{"compound": "GaAlSe3", "space_group": "Cc", "method": "r2SCAN+rVV10", "rms displacement at 298 K (Ga, a) [Å]": 0.105, "rms displacement at 298 K (Ga, b) [Å]": 0.106, "rms displacement at 298 K (Ga, c) [Å]": 0.102, "rms displacement at 298 K (Al, a) [Å]": 0.103, "rms displacement at 298 K (Al, b) [Å]": 0.103, "rms displacement at 298 K (Al, c) [Å]": 0.098}